We ran rev-vdW-DF2 on CF3COOH on clean W(110) (associative (non-dissociative) adsorption at 0.88 nm⁻²) and found that its minimum C-W distance between adsorbate C and surface W is 2.21 Å.